Calculated properties

When Sn in place of one Si atom in the top plane of the Ru/Si-terminated CsCl-type RuSi(110) surface is calculated with rev-vdW-DF2, the height h of Sn above the top atoms of the bare surface is 0.76 Å, the off-site displacement of Sn is 0.76 Å, the shortest d(Sn–Ru) is 2.75 Å, the shortest d(Sn–Si) is 3.00 Å, the net charge on tin (Bader partitioning) is 0.41 e and the maximum host-atom displacement is 0.08 Å.